First-principles data

gas-phase dissociative ionization e⁻ + InCpCl2 → InCl2⁺ + Cp + 2 e⁻ by ωB97M-V//ωB97X-D3(BJ) (remark: not checked against measurements) => 0 K thermochemical threshold energy 10.28 eV
(111) face of TiN with a full O adlayer, one-third H-capped, occupying the positions of the missing next N layer, intact adsorbed hexafluoroacetylacetone (enol), at a coverage of 1.08/nm² by r2SCAN on r2SCAN+rVV10 geometries (remark: an idealized termination; a bond of the surface opens) => work function of the adsorbate-covered surface 5.06 eV
bare RuAl(110), surface Ru atom (bonded to 6 Al and 4 Ru, and to Cl of the adsorbate; 0.2 Å above the adsorbate-free surface's top heavy atom; one of 4 alike) beside intact adsorbed WCl5, coverage 1.00 per nm² by RPBE ΔSCF on r2SCAN+rVV10 geometries (remark: its lab check passed, but had no case like this; at best metastable, as a reacted form is lower) => binding energy offset of the ruthenium 3d5/2 photoemission peak from the substrate's own peak 0.22 eV
SiCl2CH2CHCH2* → SiClCH2CHCH2* + Cl* on Ni/Si-terminated NiSi(111) by harmonic transition-state theory on rev-vdW-DF2 (remark: this method missed its lab check on barriers; the surface itself rearranges) => lg(k_rev/s⁻¹) at 300 °C, site-normalised, unit coverages 6.9
reaction Mo(CH2CHCHCH2)3(g) + 3/2 (CH3)2NNH2(g) → Mo(s) + 3/2 CH3NCH2(g) + 21/4 C2H4(g) + 3/2 HCN(g) by ωB97M(2) with measured sublimation enthalpies (remark: the same calculation in ωB97M-V missed its lab check) => reaction enthalpy at 298 K 1.67 eV
adsorbed ruthenium cluster of 4 atoms on graphene, lowest-energy non-flat-lying structure by r2SCAN+rVV10 => minimum intra-cluster Ru-Ru bond length 2.20 angstrom, nearest-neighbour distance to surface C 2.11 angstrom, qB(cluster) 0.58 e, sum of the Hirshfeld spin moments of the cluster atoms 3.8 Bohr magnetons, cluster adhesion energy referenced to the unrelaxed gas-phase cluster in its supported shape (positive means bound) 2.63 eV
amorphous In-Ga-Zn oxide (In:Ga:Zn = 5:1:6), O atom (bonded to 2 In and 2 Zn; 3.16 Å from the defect) at an O vacancy (charge +2; the missing O was bonded to 3 In and 1 Zn; nearest metals In at 2.4 Å, In at 2.5 Å, Zn at 2.7 Å, In at 2.9 Å and Zn at 3.1 Å) by HSE06 on r2SCAN geometries (remark: such values missed their lab check; a learned potential made the glass) => ¹⁷O QCC (C_Q) -3.38 MHz
[Y(HO2)2(H2O)5]⁺(aq) + HO2⁻(aq) ⇌ [Y(HO2)3(H2O)3](aq) + 2 H2O, ligand, in any protonation state: peroxide by ωB97M-V/SMD//B3LYP-D4 with 12 explicit outer waters (remark: this method missed its lab check; the method's mean absolute error on like measurements is 1.8 log units) => log K for binding at 25 °C 5.5, ΔrG° at 25 °C -31.3 kJ mol⁻¹
gas-phase ion-pair formation e⁻ + SbH2(tBu) → SbH(tBu)⁺ (rearranged) + H⁻ + e⁻ by ωB97M-V//ωB97X-D3(BJ) (remark: not checked against measurements) => 0 K thermochemical threshold energy 9.56 eV
low-density a-InGaZnO4 (ρ = 4.75 g/cm³), O atom (bonded to 1 In, 1 Ga and 1 Zn at 1.84 to 2.18 Å), non-defective cell, melt-quench realization 5 by LAK on r2SCAN geometries (remark: such values missed their lab check; a learned potential made the glass) => ¹⁷O QCC (C_Q) 4.04 MHz
a-SiO2 with an OH site density of 4.1 sites/nm², reaction O-H* + AlMe2(OiPr) → O-AlMe(OiPr)* + CH4 (AlMe2(OiPr) = isopropoxodimethylaluminium) at a full inhibitor layer of (dimethylamino)trimethylsilane (bound by SiMe3(NMe2) + H* → SiC3H9* + C2H7N; 2.8 per nm²), less one molecule per cell,, cell footprint 1.45 nm², gas pressure set to 10 Pa by transition-state theory on ωB97M-V//r2SCAN+rVV10 (remark: not checked against measurements; an unconfirmed saddle; one patch of a glass that a learned potential made; the separated products may be too high; the slab has a lower form; with estimated vibrations) => lg(r_net / s⁻¹) per site, competing pathways excluded, T = 150 °C 1.7, lg(r_net / s⁻¹) per site, competing pathways excluded, T = 250 °C 0.8, lg(r_net / s⁻¹) per site, competing pathways excluded, T = 350 °C 0.3
gas-phase dissociation AlMe3(SMe2) → AlMe3 + Me2S by B2GP-PLYP-D3(BJ)//ωB97X-D3(BJ) (remark: not checked against measurements) => bond dissociation energy at 0 K 0.75 eV
gaseous CH2CCO by PBE0-D3(BJ) => magnitude of the electric dipole moment, μ 2.52 D, HOMO level -6.85 eV, calculated ΔE_HOMO-LUMO 4.07 eV, vibrational zero-point energy 98.6 kJ mol⁻¹, S°(298 K) 275 J/(mol K)
Cr on W's site beside O on Se's site in free-standing monolayer 2H-WSe2 by rev-vdW-DF2 => ground-state charge for electron chemical potential at midgap 0.00 e
Nd-substituted rutile TiO2 (12-f.u. supercell, 2 Nd_Ti, 1 oxygen vacancy), most stable of the configurations considered, sp. gr. P1, a ≤ b (ideal rutile axes), single domain at 0 K, cell fixed at its stress-free shape and volume by LDA (remark: the same calculation in r2SCAN+rVV10 missed its lab check; the rutile cell is partly reconstructed; the rutile cell can't hold a distortion that may lower it; the cell is polar, so this may be a frozen ferroelectric's response; undoped rutile TiO2 comes out much too soft) => effective k value along b over ±1 MV/cm 55.2, induced polarisation along the b axis at 1 MV/cm, in the stiffer sense 4.76 μC/cm2, dielectric energy density at 1 MV/cm applied in the less easily polarised sense of the b axis 2.38 J/cm³, field-induced polarization at 1 MV/cm along b in the softer sense 4.83 μC/cm2, energy storage density at 1 MV/cm along b, in the softer direction 2.43 J/cm³
gaseous CuF(OH), name: fluoro(hydroxo)copper by B2GP-PLYP-D3(BJ)//ωB97X-D3(BJ) (remark: not checked against measurements; the double hybrid and the other functionals disagree; an electronic state is unsure) => negative-ion vertical detachment energy 3.86 eV
a-SiCN:H with 39 at.% H (modeled as Si36N22C28H54), reaction Si-N + HBr → Si-Br + H-N of one molecule with one Si-N bond, one scissile bond of 1.79 Å chosen for a low-energy product, 4 N around the attacked Si, 3 Si around the leaving N at 112° and 127° to the scissile bond by PBE0-D3(BJ) on r2SCAN+rVV10 geometries (remark: barely checked against measurements; the glass is a bond-switching model; probably about 0.2 eV too low, to judge by coupled cluster on molecules) => saddle-point energy (isolated molecule + pristine glass taken as zero) 3.39 eV, barrier height from the molecule's lowest-energy configuration adjacent to the bond 3.81 eV
aqueous [Bi(H3SiO4)(H2O)7]²⁺, dodecahedral, singlet, ligand bound by 1 O, protonated at O ×3; ligand, in any protonation state: silicate by B3LYP-D4/C-PCM with no outer waters => highest harmonic vibrational frequency 3838 cm-1
In-Ga-Zn oxide (amorphous, 2:1:2 metal atomic ratio), O atom (neighbours Zn at 1.92 Å (which has 4 O), Zn at 1.94 Å (4 O), In at 2.01 Å (4 O); 3.12 Å from the defect) at an O vacancy (charge +2; the missing O was bonded to 3 In; nearest metals In at 2.5 Å, In at 2.5 Å, In at 2.5 Å, In at 3.3 Å and Zn at 3.4 Å) by HSE06 ΔSCF on r2SCAN geometries (remark: not checked against measurements; a learned potential made the glass; includes a lasting rearrangement of the glass; without the cell's charged background, about 0.2 eV higher per unit of positive charge) => EB(O 1s) − ⟨EB(O 1s, defect-free film)⟩ 0.07 eV
F-43m InAs containing 6.6×10²⁰ cm⁻³ of O_As defects (3.7% of As sites), periodic impurity array (q = 0), undoped r2SCAN+rVV10 latt. params., w/o SOC by LAK on r2SCAN geometries (remark: not checked against measurements; its carriers are neither clearly free nor bound; the conduction band edge is ill-defined) => ΔEC on doping, lowest sublevel of the split edge -0.875 eV, spectral weight carried by the lowest level arising from the conduction-band-edge splitting 47 %, doping-induced shift of the second-lowest level of the split conduction band edge 0.493 eV, fraction of conduction-band-edge spectral weight in the second lowest of the split levels 48 %
reaction Ir(acac)3* → Ir(acac)2* + acac* on Al/Ir-terminated IrAl(110), acac: acetylacetonate by harmonic transition-state theory on RPBE//rev-vdW-DF2 (remark: DFT didn't follow the whole path; the reactant is unbound in this method, so this means little) => log10(kf/s⁻¹) at 200 °C 2.0, log10(kf/s⁻¹) at 300 °C 4.0, log10(kf/s⁻¹) at 400 °C 5.4
gaseous HfF(OH)2⁻, singlet, anion of: fluorodihydroxohafnium by ωB97X-D3(BJ) => Hirshfeld partial charge on hafnium 0.06 e, Hirshfeld partial charge on fluorine -0.35 e, charge on each hydroxyl ligand (Hirshfeld) -0.35 e
16-formula-unit anatase TiO2 cell containing 2 Nd_Ti and 1 oxygen vacancy (V_O), lowest-energy arrangement identified, zero stress, space group P1, ideal anatase setting with a ≤ b, monodomain, clamped (constant-strain) response at 0 K by PBEsol (remark: the same calculation in r2SCAN+rVV10 missed its lab check; functionals disagree over twofold along one direction; the cell is polar, so this may be a frozen ferroelectric's response) => mean zero-frequency dielectric permittivity ε(0) 36.9, static k-value in the a direction 35.9, static εr along b 51.1, c-axis static κ 23.8
bare Cu(111), reaction C11H19O2* + H2 → Hthd + H* at a full inhibitor layer of 2,2,6,6-tetramethyl-3,5-heptanedione (enol) (bound by Hthd → C11H19O2* + ½ H2; 1.3 per nm²), 1.48 nm² cell, gas at 10 Pa by transition-state theory on rev-vdW-DF2//r2SCAN+rVV10 (remark: r2SCAN+rVV10 missed its lab check on layers' densities and losses) => kB T² d ln k/dT for the reaction from the adsorbed state at 250 °C 0.28 eV, lg(k/s⁻¹) for the reaction starting from the adsorbed state, 250 °C 8.6, common logarithm of the rate coefficient for the reverse process (per second) at 250 °C 2.6, Arrhenius-form activation energy for release of the gaseous product from the surface at 250 °C 0.87 eV, log10(k_des/s⁻¹) of the gaseous product at 250 °C 8.7, base-10 logarithm of the reactive sticking coefficient, 250 °C -5.8
niobium disilicide (P6_222), free-standing 0.45 nm diameter [10-10] nanowire, 9 atoms per unit cell, composition Nb3Si6 by r2SCAN => broken-bond fraction of the ideal bulk-truncated structure (bulk bonds ≤ 3.14 Å) 53 %, proportion of under-coordinated atoms in the unrelaxed, as-cut geometry 100 %
cubic indium oxide, Cr substitutional on In, q = 0, S = 3/2, 6-fold coordinated In site with a mean O–In distance of 2.18 Å, approximate S6 symmetry by HSE06 => total spin-up minus spin-down population of the Cr atoms 2.92 electrons, total spin-up minus spin-down population of the In atoms 0.04 electrons, total spin-up minus spin-down population of the O atoms 0.05 electrons
the aqueous oxidation of the Ge-H bond of Ge(SiH3)3-H (a cluster model of SiGe) by H2O2, 3 further explicit waters, etchant at 1 mol/L, one-step oxidation by ωB97M-V/C-PCM//B3LYP-D4 (remark: this method missed its lab check; probably too high, as this functional overestimates saddles with a long O-O bond) => ΔG(separated reactants → TS) at 25 °C with Ge–O/H–O forming, Ge–H/O–O breaking and 4 H transferring 166.6 kJ mol⁻¹
shorted metal/Al0.75Sc0.25N/metal structure ((0001)-oriented wurtzite film, Hf(0001) electrodes), thickness: 8 cation planes, alloy ordering: zigzag chains of the minority cation, electrodes: hcp Hf strained to the film, domain state: single by PBEsol with a finer k-mesh on r2SCAN+rVV10 geometries (remark: the same calculation in r2SCAN+rVV10 missed its lab check; an interface reacted; includes any change in the interface's bonding) => ferroelectric modulation of the electron barrier height (polarisation away from minus towards the electrode) -0.72 eV
an O vacancy near the interface of Al2O3 on GaN(0001), 4.7 Å into the amorphous Al2O3 from interface 2, the N face, (000-1), of GaN against Al2O3, at a site bonded to 3 Al by HSE06 (remark: one site in one model; includes a wider rearrangement of the stack; a lower structure may be missing; this method missed its lab check) => effective U for charge state +1 0.25 eV
bare amorphous Al2O3, reaction Hf(NEtMe)4 → Hf(NEtMe)3* + NEtMe* (Hf(NEtMe)4 = tetrakis(ethylmethylamido)hafnium), 1.11 nm² cell by optB88-vdW//r2SCAN+rVV10 (remark: not checked against measurements; one patch of a glass that a learned potential made) => ΔE, separated reactants → adsorbed products -3.50 eV
S substituting for Al at the coincidence interface of Al-terminated θ-CuAl2(001) with TiN(001), substituting for Al 1.6 Å from the interface plane, one solute atom per 0.72 nm², matched at 1:4 surface cells, rotated by 0°, TiN strained by 0.3% and 0.3% by r2SCAN (remark: not checked against measurements; an idealized interface, with no sites tried inside the TiN; the solute relaxes over 1 Å off that site) => energy of the segregated solute minus that of the solute on a substitutional site in bulk CuAl2 -0.38 eV
vacancy on an outer site of N in free-standing monolayer MoSi2N4 by r2SCAN+rVV10 (remark: such values missed their lab check) => donor level (+/0) above Ev 0.29 eV, donor level (+/0) below Ec 1.61 eV, ε(+1/0) − E_vac -5.18 eV, acceptor level (0/−) above Ev 1.34 eV, acceptor level (0/−) below Ec 0.57 eV, ε(0/-1) − E_vac -4.13 eV